Simulation summary

Formula, Method, Shortest distance across [Å], Interface dipole [eV]
Fm-3m Al(100) on I-43m Li3NbO4(100), r2SCAN+rVV10, 1.85, 1.45